Nb2W3Mo (Cmmm) was studied in DFT (r2SCAN), where its volume equals 16.4 A^3/atom.
Within DFT (r2SCAN), AgCuMg (P4/nmm) is found to have a volume of 15.8 A^3/atom.
Within r²SCAN+rVV10, At₆Cs₂KSc (Fm-3m) is found to have a volume of 49.8 A^3/atom.
CaGa₂Te₄ (Cccm) was studied in r²SCAN+rVV10, where its volume equals 31.1 A^3/atom.
AmBa₂O₆Pa (R-3m) was studied in DFT (r2SCAN), where its volume equals 17.9 A^3/atom.
Within DFT (r2SCAN), CuNaO₈S₂ (C2/m) is found to have a volume of 11.8 A^3/atom.
Within DFT (r2SCAN), As₂Pt₅Sr (Immm) is found to have a volume of 18.1 A^3/atom.
Within DFT (r2SCAN), HfNbSc₁₄ (Amm2) is found to have a volume of 24.1 A^3/atom.